In experiments on BaMgF4 (Cmc21), the refractive index is 1.4604 (at 1064 nm, along c). DFT (PBE) gives barium magnesium fluoride (BaMgF₄) (space group No. 123) a lowest zone-center optical phonon frequency (negative if imaginary) of -132.7 1/cm, an average ε∞ of 2.343, a n_avg (long-wavelength limit, mean over directions) of 1.531 and an optical birefringence (extraordinary minus ordinary) of 0.026. DFT (PBE) predicts that LuYSe₂F₂ (space group No. 166) has a lowest zone-center optical phonon frequency (negative if imaginary) of 41.62 1/cm and an average ε∞ of 5.589. MACE-MPA-0 (machine-learned potential) predicts that VTi₂Hf₂N₅ (space group No. 12) has a lowest zone-center optical phonon frequency (negative if imaginary) of 106.8 1/cm. PET-OMat-S (machine-learned potential) gives CoPtGeSi (space group No. 11) a lowest zone-center optical phonon frequency (negative if imaginary) of 83.38 1/cm. DFT (PBEsol) predicts that cubic barium titanium oxide (space group No. 221) has a lowest zone-center optical phonon frequency (negative if imaginary) of -176.7 1/cm. DFT (PBEsol) predicts that ordered Ga₀.₂Al₀.₈P (space group No. 160) has a lowest zone-center optical phonon frequency (negative if imaginary) of 65.15 1/cm. DFT (PBEsol) predicts that MgSiAs2 (space group R-3m) has a lowest zone-center optical phonon frequency (negative if imaginary) of 115.8 1/cm. DFT (PBEsol) gives Rb2ClI (space group R-3m) a lowest zone-center optical phonon frequency (negative if imaginary) of 62.95 1/cm. PBE+D3 predicts that trigonal tellurium (space group No. 152) has a lowest zone-center optical phonon frequency (negative if imaginary) of 79.36 1/cm. MACE-MPA-0 (machine-learned potential) predicts that LN (LiNbO₃) (space group No. 99) (shear strain of +2.25% between the [001] and [110] directions) has a lowest zone-center optical phonon frequency (negative if imaginary) of 185.7 1/cm. PET-OMat-S (machine-learned potential) gives TiSnBa₂O₆ (space group No. 123) a lowest zone-center optical phonon frequency (negative if imaginary) of -311.6 1/cm. MACE-MPA-0+D3(BJ) (machine-learned potential) predicts that ordered SnS₁.₅Se₀.₅ (space group No. 156) has a lowest zone-center optical phonon frequency (negative if imaginary) of 27.95 1/cm.